{"formula": "homogeneous gas-phase protolytic reaction between Ti(NH₂)₂I₂ and NH₃ producing Ti(NH₂)₃I and HI", "xc": "CCSD(T)//ωB97X-D3(BJ)", "remark": "the same calculation in ωB97M-V missed its lab check on activation energies; the saddle lies below the separated products; its basis overbinds saddles with such heavy atoms, so the barrier is probably too low", "enthalpy of activation at 298 K (singlet pathway, from separated reactants) [kJ mol⁻¹]": 50.4}
{"formula": "first transition state in the aqueous oxidation of the Si-Si bond of Si(SiH3)2F-SiH3 (a cluster model of silicon) by H2O2 with HF", "case": "3 further explicit waters, etchant at 1 mol/L, its parts already together, multistep oxidation; at this point: Si-O forms and H transfer", "xc": "B3LYP-D4/C-PCM", "Si–Si(leaving group) distance [Å]": 2.350, "absolute value of the imaginary frequency [cm^-1]": 237, "internuclear distance of the nascent Si–O bond [Å]": 2.078, "angle between the forming bond and the leaving-group bond [deg]": 87}
{"formula": "Mo(110)/wz-Al₀.₆₇Sc₀.₃₃N(0001)/Mo(110) heterostructure under short-circuit conditions", "case": "8 cation planes thick, ordered alloy with zigzag chains of the rarer cation, bcc Mo strained to fit the film, abrupt single-domain model, with Al in place of all the outermost cations at its top interface, at the top electrode", "xc": "RPBE on r2SCAN+rVV10 geometries", "remark": "the same calculation in r2SCAN+rVV10 missed its lab check; includes any change in the interface's bonding", "n-type SBH difference between polarization states (away from minus toward the electrode) [eV]": -0.36}
{"formula": "C (carbon)", "sg": "Fd3̄m, No. 227", "case": "N(C)-N(C) complex, charge +1, spin 1/2, about D3d symmetry, nucleus: C with 4 C at 1.54 Å, 4.85 Å from the atom with the most spin, mean of 6 alike", "xc": "r2SCAN on HSE06 geometries", "integrated spin magnetization in the atom's Voronoi volume [electrons]": 0.002}